Calculated properties

Task: estimate the r2SCAN+rVV10 result for aniline adsorbed on dried amorphous SiO2 surface exposing strained Si sites (free OH density 1.4 nm⁻²) (1.45 nm² supercell) (remark: one patch of a glass that a learned potential made; the slab has a lower form).
Answer: adsorption-induced dipole moment per cell, positive if its positive end points away from the surface 0.74 e Å, zero-point energy correction to the adsorption energy 0.11 eV and harmonic ΔS of adsorption at 250 °C and 1 bar -197 J/(mol K)

Task: estimate the r2SCAN+rVV10 result for H2O adsorbed on a full inhibitor layer of acetylacetone (enol) (bound by Hacac + OH* → C5H7O2* + H2O; 3.6 per nm²) on a-Al2O3 (7.2 OH/nm²) (1.11 nm² supercell) (remark: one patch of a glass that a learned potential made; the slab has a lower form).
Answer: adsorption-induced dipole moment per cell, positive if its positive end points away from the surface -0.03 e Å and zero-point energy correction to the adsorption energy 0.11 eV

Q: What does r2SCAN+rVV10 give for p-toluidine adsorbed on clean (110) surface of molybdenum (1.12 nm² supercell)?
A: The adsorption-induced dipole moment per cell, positive if its positive end points away from the surface is 0.74 e Å, the change in work function upon adsorption is -1.24 eV, the zero-point energy correction to the adsorption energy is -0.06 eV and the harmonic ΔS of adsorption at 250 °C and 1 bar is -228 J/(mol K).

Q: What does r2SCAN+rVV10 give for tris(tert-butoxy)(hydroxy)silane adsorbed on clean (0001) surface of ruthenium (1.01 nm² supercell) (remark: crowded by its periodic images)?
A: The adsorption-induced dipole moment per cell, positive if its positive end points away from the surface is 0.79 e Å, the change in work function upon adsorption is -1.42 eV, the zero-point energy correction to the adsorption energy is -0.06 eV and the harmonic ΔS of adsorption at 250 °C and 1 bar is -199 J/(mol K).

Task: estimate the r2SCAN+rVV10 result for (dimethylamino)dimethyl(3,3,3-trifluoropropyl)silane adsorbed on NH2/NH-terminated amorphous Si3N4 (4.3 NH2/nm², 4.3 NH/nm²) (1.16 nm² supercell) (remark: one patch of a glass that a learned potential made; the slab has a lower form).
Answer: adsorption-induced dipole moment per cell, positive if its positive end points away from the surface 0.10 e Å, zero-point energy correction to the adsorption energy 0.04 eV and harmonic ΔS of adsorption at 250 °C and 1 bar -206 J/(mol K)

Task: estimate the r2SCAN+rVV10 result for H2 adsorbed on a full inhibitor layer of ethanol (bound by EtOH → C2H5O* + ½ H2; 6.7 per nm²) on TiN (100), bare (1.78 nm² supercell).
Answer: adsorption-induced dipole moment per cell, positive if its positive end points away from the surface 0.03 e Å, change in work function upon adsorption -0.04 eV, zero-point energy correction to the adsorption energy 0.15 eV and harmonic ΔS of adsorption at 250 °C and 1 bar -115 J/(mol K)

Q: What does r2SCAN+rVV10 give for PH3 adsorbed on amorphous HfO2 with 6.7 OH per nm² (1.19 nm² cell) (remark: one patch of a glass that a learned potential made)?
A: The adsorption-induced dipole moment per cell, positive if its positive end points away from the surface is 0.13 e Å, the zero-point energy correction to the adsorption energy is 0.06 eV and the harmonic ΔS of adsorption at 250 °C and 1 bar is -125 J/(mol K).

Task: estimate the r2SCAN+rVV10 result for bis(2,4-dimethylpentadienyl)ruthenium adsorbed on clean (110) surface of tungsten (1.13 nm² supercell) (remark: crowded by its periodic images; the adsorbed molecule has a nearly broken bond).
Answer: adsorption-induced dipole moment per cell, positive if its positive end points away from the surface 1.11 e Å, change in work function upon adsorption -1.79 eV, zero-point energy correction to the adsorption energy -0.41 eV and harmonic ΔS of adsorption at 250 °C and 1 bar -214 J/(mol K)